Simulation summary

* hydroxylated α-cristobalite SiO2(101) (single silanols, 4.9 OH/nm²), band of the Ta-O stretch of OH bonded to Ta (the lower in wavenumber of 2 such; one mode per cell) at the reacting site before the step Ta-O-H* + HfCl4 → Ta-O-HfCl3* + HCl (earlier: TaCl5 binds at O-H and loses Cl as HCl, then H2O replaces the grafted group's Cl with OH, releasing HCl (four times)), supercell cross-section 1.6 nm²: r2SCAN+rVV10 (remark: such values missed their lab check in r2SCAN+rVV10) harmonic frequency 599 cm⁻¹